Task: estimate the HSE result for In7As2Sb5 (space group R3m, no. 160) (+1.5% axial strain in the [11-20] direction).
Answer: elastic strain energy 1.638 meV/atom and stress along the uniaxial loading direction (positive for tension) 1.032 GPa

Task: estimate the PET-OMAD-S (machine-learned potential) result for KAgSe (space group P4/nmm) (+1.8% shear strain between [001] and [110]).
Answer: elastic strain energy 0.339 meV/atom and shear stress 0.233 GPa

Task: estimate the r2SCAN+D3(BJ) result for TeSe2 (space group C2/m, no. 12) (+1% axial strain in the [001] direction).
Answer: elastic strain energy 0.306 meV/atom and stress along the uniaxial loading direction (positive for tension) 0.370 GPa

Task: estimate the GGA-PBEsol result for GaAl3N4 (space group R-3m) (+0.75% uniaxial strain along [1-100]).
Answer: elastic strain energy 0.713 meV/atom and stress along the uniaxial loading direction (positive for tension) 3.675 GPa

Task: estimate the r²SCAN result for AuLiCuPSe4 (space group I-4, no. 82) (+1% axial strain in the [001] direction).
Answer: elastic strain energy 0.197 meV/atom and stress along the uniaxial loading direction (positive for tension) 0.289 GPa

Q: What does PET-OMat-S (machine-learned potential) give for Be2Zn3CdSe2Te4 (space group C2, no. 5) (+1% axial strain in the [100] direction)?
A: The elastic strain energy is 0.360 meV/atom and the stress along the uniaxial loading direction (positive for tension) is 0.451 GPa.

Q: What does r2SCAN+D4 give for orthorhombic perovskite BiInO3 (space group Pna2_1, no. 33) (biaxially strained by +2.4% in the (001) plane)?
A: The elastic strain energy is 9.435 meV/atom and the average of the two in-plane principal stresses (tension taken as positive) is 4.529 GPa.

Task: estimate the N12 result for lime (CaO) (biaxially strained by +1.6% in the (111) plane, cell otherwise fixed).
Answer: elastic strain energy 5.187 meV/atom and average of the two in-plane principal stresses (tension taken as positive) 4.255 GPa